| crystal | system | functional | remark | ΔG of the product complex vs. separated reactants (25 °C) [kJ/mol] |
|---|---|---|---|---|
| Al–Sb bond cleavage in Al(OH)2(H2O)-SbH2 (a cluster model of AlSb) by H3PO4 in aqueous solution | 3 added explicit waters, c(etchant) = 1 mol/L, via initial addition of the new group to the metal | r2SCAN-D4/SMD//B3LYP-D4 | this method missed its lab check; includes the metal's uptake of water; the metal may hold too few waters | -115.6 |
| Si–Si bond rupture in aqueous medium with OH⁻ as the etching species (silicon represented by the cluster SiH(SiH3)(OH)–SiH3) | with 3 extra explicit water molecules and 1 M etchant, via an associative route | r2SCAN-D4/SMD//B3LYP-D4 | this method missed its lab check | -97.3 |
| Si nitride Si-N scission by H3PO4 (Si(NH2)2(OH)-NHSiH3 cluster, aqueous phase) | with 3 extra explicit water molecules and 1 M etchant, via an associative route | r2SCAN-D4/SMD//B3LYP-D4 | this method missed its lab check | -102.7 |
| hydrolytic Si–N scission mediated by aqueous H3PO4 in a Si(NH2)2F-N(SiH3)2 cluster representing silicon nitride | with 3 extra explicit water molecules and 1 M etchant, via an associative route | ωB97M-V/C-PCM//B3LYP-D4 | this method missed its lab check | -63.7 |
| the aqueous cleavage of the Ge-O bond of Ge(GeH3)3-OH (a cluster model of germanium) by HF2⁻ | 3 further explicit waters, etchant at 1 mol/L, associative path | LC-ωPBE-D3(BJ)/SMD//B3LYP-D4 | this method missed its lab check | 12.8 |
| aqueous cleavage of the Si-O bond of Si(OH)2F-OSiH3 (a cluster model of SiO2) by water (helped by NH4⁺) | with 3 extra explicit water molecules and 1 M etchant, via an associative route | LC-ωPBE-D3(BJ)/SMD//B3LYP-D4 | this method missed its lab check | 34.9 |
| F⁻-mediated Si–Si scission of SiH2(OH)-Si(SiH3)(GeH3)2 (a cluster representing SiGe) in aqueous medium | with 3 extra explicit water molecules and 1 M etchant, via an associative route | ωB97M-V/SMD//B3LYP-D4 | this method missed its lab check | -51.9 |
| breaking of the Si-N bond of the SiN_x model cluster SiF3-NHSiH3 by the HF/H3O⁺ pair in water | reactants plus 3 explicit H2O, preformed etchant complex conc. 1 M, associative mechanism | DLPNO-CCSD(T)/CBS//B3LYP-D4 plus ωB97M-V/SMD solvation | this method missed its lab check; a structure keeps a stray imaginary mode | -71.6 |
| aqueous cleavage of the Si-N bond of Si(NH2)2F-NHSiH3 (a cluster model of silicon nitride) by H2O2 (keeping its O-O bond) | with 3 extra explicit water molecules and 1 M etchant, via an associative route | PBE0-D3(BJ)/SMD//B3LYP-D4 | this method missed its lab check | -29.6 |
| Ge–H bond cleavage by F⁻ in the germanium cluster model Ge(GeH3)(OH)2–H in aqueous solution | with 3 extra explicit water molecules and 1 M etchant, via an associative route | r2SCAN-D4/SMD//B3LYP-D4 | this method missed its lab check | 2.0 |
| aqueous-phase rupture of the Ge–O linkage in GeF3-OSiH3, a cluster mimicking the oxide on SiGe, by the HF2⁻ anion | with 3 extra explicit water molecules and 1 M etchant, via an associative route | r2SCAN-D4/SMD//B3LYP-D4 | this method missed its lab check | -102.5 |
| the aqueous cleavage of the Si-O bond of SiF3-OSiH3 (a cluster model of SiO2) by H3PO4 | 3 further explicit waters, etchant at 1 mol/L, associative path | LC-ωPBE-D3(BJ)/SMD//B3LYP-D4 | this method missed its lab check | 25.8 |